Calculated properties

Formula  Space group  System  Functional  Remark  Result
Ag5Li3  P4/mmm  -  r2SCAN+D3(BJ)  -  density of states within about 0.2 eV of the Fermi energy 0.319 states/eV per atom
CaAg2  Imma, No. 74  (001) biaxial strain, ε = +1%  DFT (PBEsol)  doubtful: the k-mesh, or the interpolation on it, may be too coarse  density of states within about 0.2 eV of the Fermi energy 0.382 states/eV per atom
Mg3La4Ag  P4/mmm, No. 123  -  DFT (r2SCAN)  -  density of states within about 0.2 eV of the Fermi energy 0.937 states/eV per atom
Ba2Ru4As3P  Amm2, No. 38  -  rev-vdW-DF2  -  density of states within about 0.2 eV of the Fermi energy 0.363 states/eV per atom
Zr3Co2Cu3  P-62m, No. 189  -  DFT (PBEsol)  -  density of states within about 0.2 eV of the Fermi energy 0.951 states/eV per atom
Pt2Cu3Au3  Pm  Pm order with 43% unlike pairs  DFT (LDA)  -  density of states within about 0.2 eV of the Fermi energy 0.401 states/eV per atom
IrRh4  I4/m, No. 87  -  optB88-vdW  -  density of states within about 0.2 eV of the Fermi energy 1.262 states/eV per atom
InB3P3As  Cm, No. 8  at 2 GPa  r2SCAN+rVV10  -  density of states within about 0.2 eV of the Fermi energy 0.032 states/eV per atom
PtAg3  P63/mmc, No. 194  starting from the P63/mmc structure  DFT (PBEsol)  -  density of states within about 0.2 eV of the Fermi energy 0.297 states/eV per atom; GH 31.60 GPa; E_Hill 87.68 GPa; energy per atom referenced to the I4/mmm structure 163.4 meV atom⁻¹; νH 0.387; longitudinal sound speed in the polycrystalline material 3.759 km s⁻¹
Au3InBi  P3m1, No. 156  (0001) biaxial strain, ε = +2%  DFT (r2SCAN)  -  density of states within about 0.2 eV of the Fermi energy 0.324 states/eV per atom; mean in-plane stress σ∥ (positive = tensile) 1.843 GPa
khatyrkite (Al2Cu)  -  [100] axis strained uniaxially by -1.5%  OFR2  -  density of states within about 0.2 eV of the Fermi energy 0.337 states/eV per atom
YFO  R-3c, No. 167  -  DFT (r2SCAN)  -  density of states within about 0.2 eV of the Fermi energy 0.134 states/eV per atom; spin polarisation near the Fermi level -12.07 %; maximum local spin moment 4.148 Bohr magnetons
Zr3VN  C2/m, No. 12  -  DFT (r2SCAN)  -  density of states within about 0.2 eV of the Fermi energy 0.766 states/eV per atom
NiV2S6  C2/m, No. 12  -  r2SCAN+D3(BJ)  -  density of states within about 0.2 eV of the Fermi energy 0.570 states/eV per atom
NbV4Ni  F-43m, No. 216  -  DFT (PBEsol)  -  density of states within about 0.2 eV of the Fermi energy 1.378 states/eV per atom; GH 57.67 GPa; E_Hill 156.6 GPa; C11 252.3 GPa; C12 148.9 GPa; C44 62.04 GPa
Cd4GeTe5  R-3m  -  rMS-RPBEl  -  density of states within about 0.2 eV of the Fermi energy 0.293 states/eV per atom